Simulation summary

| Compound | Case | Method | Remark | Result |
|---|---|---|---|---|
| the reaction (CH3)3CNH2* → CH3C(CH2)(CH3)NH2* + H* on Ru(0001) precovered with 5.9 Cl per nm² | 1.02 nm² cell | harmonic transition-state theory on rev-vdW-DF2 | this method missed its lab check on clean surfaces' barriers; may be too fast, as any rise to the separated fragments isn't counted | log10 of the forward rate constant in s⁻¹ (200 °C) 4.1; log10 of the forward rate constant in s⁻¹ (300 °C) 5.5; log10 of the forward rate constant in s⁻¹ (400 °C) 6.5 |
| loss of one H atom from adsorbed H2O to the Rh(111) surface, leaving OH* and H*, at a CH2CHCH2 precoverage of 3.0 per nm² | A = 1.01 nm² | harmonic transition-state theory on RPBE//rev-vdW-DF2 | - | log10 of the forward rate constant in s⁻¹ (200 °C) 1.2; log10 of the forward rate constant in s⁻¹ (300 °C) 3.0; log10 of the forward rate constant in s⁻¹ (400 °C) 4.2; log10 of the backward rate constant in s⁻¹ (300 °C, per site at unit coverages) 7.7; log10 of the reaction probability per collision from the gas (300 °C, if the layer doesn't block it) -11.9 |
| reaction Ir(C2H4)2(acac)* → Ir(C2H4)(acac)* + C2H4* on Ir(211) precovered with 1.6 acac per nm² | 1.82 nm² cell, acac: acetylacetonate | harmonic transition-state theory on rev-vdW-DF2 | this method missed its lab check on clean surfaces' barriers; the layer has a lower arrangement that the search missed; the barrier may be too high, as the path starts above the reactants' lowest state; the layer rearranges into a higher form than its reference, and a lower one may exist; the search may have missed a lower arrangement of the layer; DFT didn't follow the whole path; may be too fast, as any rise to the separated fragments isn't counted | log10 of the forward rate constant in s⁻¹ (200 °C) 6.5; log10 of the forward rate constant in s⁻¹ (300 °C) 7.5; log10 of the forward rate constant in s⁻¹ (400 °C) 8.3; log10 of the reaction probability per collision from the gas (300 °C, if the layer doesn't block it) 0.0 |